DFT results

Compound; Symmetry; Case; Method; Density of states within about 0.2 eV of the Fermi level [states/eV per atom]
WMo2Ru3 intermetallic; P-6m2; (11-20) face, film thickness 6.9 Å; r2SCAN; 1.107